Simulation summary

IrTiCu6 [P4/mmm] by MS-B86bl (remark: doubtful: it includes the strain energy of another functional's geometry) => formation energy 0.08 eV/atom
HfSTe [P3m1] by LDA => formation energy -1.25 eV/atom
Cs2Rb2BeAsP [R3m] by PBEsol => formation energy -0.37 eV/atom
InGa2Se2 [R3m] by r²SCAN => formation energy -0.37 eV/atom
ZrHf2SSe5 [P3m1] by HSE06 (remark: doubtful: it includes the strain energy of another functional's geometry) => formation energy -1.57 eV/atom
KIBr2 [R-3m] by AM05 => formation energy -1.22 eV/atom
B4N2PAs [P3m1] by RPA@r2SCAN => formation energy -0.15 eV/atom
MoTi5N6 [P4/mmm] by HSE06 => formation energy -1.54 eV/atom
Cu4Ni2Sn3Sb3 [R32] by PET-OMat-S (machine-learned potential) => formation energy -0.10 eV/atom
PtRu3 [Pm-3m] by AM05+SOC => formation energy 0.06 eV/atom
normal spinel MgIn2O4 by PBEsol => formation energy -1.93 eV/atom
SrCa3Ag6Ga2 [R3m] by PET-MAD-S 1.6 (machine-learned potential) => formation energy -0.30 eV/atom